Simulation summary

Crystal; Space group; Theory; Electron effective mass m* [m₀]
In2CdGeO6; R3; rMS-RPBEl; 0.16
GaAg2BSe4; I-4; r2SCAN meta-GGA; 0.13
ZrAg3NaSe4; P-43m; DFT-LDA; 0.24
CdSnO3; R3c; r2SCAN meta-GGA; 0.19
ZnCdMg2O4; P-4m2; rMS-RPBEl; 0.26
InLiO2; I-42d; GGA-PBEsol; 0.31
Cu2ScLuO4; P-3m1; r2SCAN meta-GGA; 0.96
SnIrV; F-43m; HSE06 hybrid DFT; 0.49